First-principles data

| crystal | case | method | d_min(C–Rh), adsorbate C to surface Rh [Å] | d_min(H–Rh), adsorbate H to surface Rh [Å] | longest C-C bond length in the adsorbate [Å] |
|---|---|---|---|---|---|
| chd adsorbed on Rh(111) precovered with 1.3 hfac per nm² | 1.57 nm² cell, chd: 1,3-cyclohexadiene, hfac: hexafluoroacetylacetonate | rev-vdW-DF2 | 2.13 | 2.00 | 1.52 |